According to a mean-field microkinetic model on r2SCAN+rVV10//rev-vdW-DF2 (worse than guessing on published processes), thermal ALD of Rh on Rh(111) using sequential pulses of Rh(acac)3, O$_{2}$ and H$_{2}$ (doses: 10 Pa for 2 s then 100 Pa for 10 s then 100 Pa for 10 s, with 5 s purges, acac: acetylacetonate) (remark: this model missed its lab check; the model has no sink for the precursor's carbon, so any that stays limits growth; the slab's lower magnetic state isn't used; no growth of Rh; that may be false, as this functional puts deposition too far uphill) has a net growth per cycle (GPC) of Rh at 100 °C of 0.00 atoms/nm².